{"formula": "trigonal ordered Sn0.25Si0.25Ge0.5", "sg": "P3m1, trigonal", "xc": "rev-vdW-DF2", "density of states within about 0.4 eV of the Fermi level [states/eV per atom]": 0.106}
{"formula": "MoAlGe", "sg": "P3212", "case": "Sb substituting for Ge, 1 in 9", "xc": "DFT-PBEsol", "density of states within about 0.4 eV of the Fermi level [states/eV per atom]": 0.487}
{"formula": "hexagonal Hf3Fe3Pb2Ge", "sg": "P-6, hexagonal", "xc": "MS2", "remark": "doubtful", "density of states within about 0.4 eV of the Fermi level [states/eV per atom]": 0.540, "spin polarisation near the Fermi level [%]": -38.11}
{"formula": "monoclinic TaMoS4", "sg": "Pm, monoclinic", "xc": "DFT-PBE", "remark": "doubtful", "density of states within about 0.4 eV of the Fermi level [states/eV per atom]": 0.411}
{"formula": "Ti2C", "sg": "I41/amd", "case": "P substituting for C, 1 in 8", "xc": "DFT-PBEsol", "density of states within about 0.4 eV of the Fermi level [states/eV per atom]": 0.594}
{"formula": "orthorhombic V2AlO4", "sg": "Imma, orthorhombic", "case": "Ti on the vanadium site (Ti_V) (6-fold site), 1 out of 8", "xc": "DFT-PBEsol", "density of states within about 0.4 eV of the Fermi level [states/eV per atom]": 0.495, "spin polarisation near the Fermi level [%]": 80.05, "net spin moment of the cell [μB]": 18.89, "largest spin moment on one atom [μB]": 1.806}
{"formula": "Si3C", "sg": "P3m1", "case": "N substituting for C, 1 in 9", "xc": "DFT-PBE", "density of states within about 0.4 eV of the Fermi level [states/eV per atom]": 0.206}
{"formula": "Ta3Co8Al", "sg": "C2/m", "xc": "DFT-PBEsol", "density of states within about 0.4 eV of the Fermi level [states/eV per atom]": 0.676}
{"formula": "monoclinic IrPd2Ni5Si8", "sg": "Pm, monoclinic", "case": "Li on the Ni site (Li_Ni) (site 2 of 5), 20% Li substitution", "xc": "DFT-PBE", "density of states within about 0.4 eV of the Fermi level [states/eV per atom]": 0.321}
{"formula": "rhombohedral Pt4Bi5P3", "sg": "R3, rhombohedral", "xc": "DFT-r2SCAN", "density of states within about 0.4 eV of the Fermi level [states/eV per atom]": 0.252, "energy of mixing from PtP2 and PtBi2 in the Pa-3 structure [meV/atom]": 160.6}
{"formula": "C15 Mg2La", "sg": "Fd-3m", "case": "neutral Mg interstitial, 24-atom cell", "xc": "DFT-PBEsol", "density of states within about 0.4 eV of the Fermi level [states/eV per atom]": 0.883}
{"formula": "rhombohedral Hf3Zr2C2N3", "sg": "R3m, rhombohedral", "case": "Ta on the Zr site (Ta_Zr) (next to 6 N), 25% Ta substitution", "xc": "LAK", "density of states within about 0.4 eV of the Fermi level [states/eV per atom]": 0.231}
{"formula": "fcc Ir", "case": "neutral native Ir interstitial (Ir_i), 27-atom supercell", "xc": "TPSS", "density of states within about 0.4 eV of the Fermi level [states/eV per atom]": 0.931}
{"formula": "orthorhombic Ti2CoNiSi8", "sg": "Cmmm, orthorhombic", "xc": "DFT (LDA)", "density of states within about 0.4 eV of the Fermi level [states/eV per atom]": 0.385}
{"formula": "B2 IrAl", "case": "neutral Ir monovacancy (V_Ir), 32-atom supercell", "xc": "DFT (LDA)", "remark": "doubtful", "density of states within about 0.4 eV of the Fermi level [states/eV per atom]": 0.202}
{"formula": "Ti2TaAlC2", "sg": "P63mc", "xc": "AM05", "density of states within about 0.4 eV of the Fermi level [states/eV per atom]": 0.323}
{"formula": "TaFe2", "sg": "P63/mmc", "case": "Ru substituting for Fe (site 2 of 2), 4.17% Ru", "xc": "DFT-PBEsol", "remark": "doubtful", "density of states within about 0.4 eV of the Fermi level [states/eV per atom]": 1.262, "spin polarisation near the Fermi level [%]": -0.79, "net spin moment of the cell [μB]": 5.758, "largest spin moment on one atom [μB]": 0.869}
{"formula": "ordered SnTe1.5Se0.5", "case": "atomically thin sheet", "xc": "DFT-PBEsol", "density of states within about 0.4 eV of the Fermi level [states/eV per atom]": 0.370}
{"formula": "tetragonal GeAs", "sg": "I4mm, tetragonal", "xc": "DFT-PBE", "density of states within about 0.4 eV of the Fermi level [states/eV per atom]": 0.316}
{"formula": "TaNbS4", "sg": "P63/mmc", "xc": "rev-vdW-DF2", "density of states within about 0.4 eV of the Fermi level [states/eV per atom]": 0.544}
{"formula": "monoclinic ordered W0.75Mo0.25Si2", "sg": "C2/m, monoclinic", "case": "neutral W monovacancy (V_W) (site 1 of 2), 36-atom supercell", "xc": "RPBE", "density of states within about 0.4 eV of the Fermi level [states/eV per atom]": 0.106}
{"formula": "trigonal NbSiC2", "sg": "P3m1, trigonal", "case": "Sc on the Nb site (Sc_Nb) (site 2 of 2), 1 out of 8", "xc": "DFT-r2SCAN", "density of states within about 0.4 eV of the Fermi level [states/eV per atom]": 0.297}
{"formula": "trigonal Pd2Te2SeS", "sg": "P3m1, trigonal", "case": "I on the Se site (I_Se) (site 2 of 2), 1 out of 6", "xc": "PBE+D3(BJ)", "density of states within about 0.4 eV of the Fermi level [states/eV per atom]": 0.483}
{"formula": "TiMoSe4", "sg": "P-6m2", "case": "V substituting for Mo, 1 in 4", "xc": "rev-vdW-DF2", "density of states within about 0.4 eV of the Fermi level [states/eV per atom]": 0.471}